At the DFT-r2SCAN level, rhombohedral ScIrF₆ (scandium iridium fluoride) (space group R-3) shows an Ir–F nearest-neighbor distance of 2.00 Å and a Sc–F nearest-neighbor distance of 2.02 Å. According to DFT-r2SCAN, monoclinic Na₂Cd₂IrO₆ (sodium cadmium iridium oxide) (space group C2/m) has an Ir–O nearest-neighbor distance of 1.94 Å, a Cd–O nearest-neighbor distance of 2.28 Å and a Na–O nearest-neighbor distance of 2.36 Å. At the DFT-r2SCAN level, rhombohedral CeYSeS (space group R3m) shows an Y–S nearest-neighbor distance of 2.74 Å, a Ce–S nearest-neighbor distance of 2.88 Å and an Y–Se nearest-neighbor distance of 2.92 Å. At the DFT-r2SCAN level, BaCaBe2(BO3)2F2 (space group P-3c1) shows a B–O nearest-neighbor distance of 1.38 Å, a Be–F nearest-neighbor distance of 1.61 Å, a Ca–O nearest-neighbor distance of 2.36 Å and a Ba–F nearest-neighbor distance of 2.74 Å. At the DFT-r2SCAN level, KDyGe2O6 (space group C2/c) shows a Ge–O nearest-neighbor distance of 1.72 Å, a Dy–O nearest-neighbor distance of 2.18 Å and a K–O nearest-neighbor distance of 2.75 Å. According to r2SCAN+U, monoclinic CoAlF₅ (cobalt aluminum fluoride) (space group C2/m) has an Al–F nearest-neighbor distance of 1.77 Å and a Co–F nearest-neighbor distance of 1.94 Å. According to DFT-r2SCAN, cubic Sr₆BiO₈ (strontium bismuth oxide) (space group Fm-3m) has a Bi–O nearest-neighbor distance of 2.27 Å and a Sr–O nearest-neighbor distance of 2.56 Å. At the DFT-r2SCAN level, RhPtCu2 (space group C2/m) shows a Rh–Cu nearest-neighbor distance of 2.61 Å and a Pt–Cu nearest-neighbor distance of 2.64 Å. At the r2SCAN+rVV10 level, tetragonal K₂TeAt₄ (space group I4/mmm) shows a Te–At nearest-neighbor distance of 3.07 Å and a K–At nearest-neighbor distance of 3.74 Å. According to DFT-r2SCAN, tetragonal Y₂Nb₂Ge₂C (space group I4/mmm) has a Nb–C nearest-neighbor distance of 2.12 Å, an Y–C nearest-neighbor distance of 2.51 Å and a Nb–Ge nearest-neighbor distance of 2.88 Å. According to DFT-r2SCAN, orthorhombic intermetallic Y₂Mg₃Au₉ (space group C222) has a Mg–Au nearest-neighbor distance of 2.72 Å, a smallest magnesium–magnesium separation d_min of 2.72 Å, a smallest gold–gold separation d_min of 2.80 Å and an Y–Au nearest-neighbor distance of 2.98 Å. At the DFT-r2SCAN level, orthorhombic LaYGe₂ (lanthanum yttrium germanide) (space group Amm2) shows a smallest germanium–germanium separation d_min of 2.70 Å, a La–Ge nearest-neighbor distance of 3.06 Å and an Y–Ge nearest-neighbor distance of 3.06 Å.